Calculations on the Cu_Ti defect in tetragonal SrTiO3 (charge -1, spin 1, about C1 symmetry, nucleus: Cu with 6 O at 1.97 to 2.00 Å, part of the defect and with the most spin) with r²SCAN on HSE06 geometries (remark: some of the distortion may be the host's own) yield a net spin on the atom (in its Voronoi cell) of 1.017 electrons.

With ωB97X-D3(BJ), we obtain for gaseous VO2Cl⁺ (doublet, cation of: chlorodioxovanadium) a Hirshfeld charge on the V atom of 0.96 e, a least positive Hirshfeld charge on one O atom of -0.07 e, a most positive Hirshfeld charge on one O atom of 0.01 e, a Hirshfeld charge on the Cl atom of 0.10 e, a Hirshfeld spin population on the V atom of -0.26 and a lowest Hirshfeld spin population on one O atom of 0.32.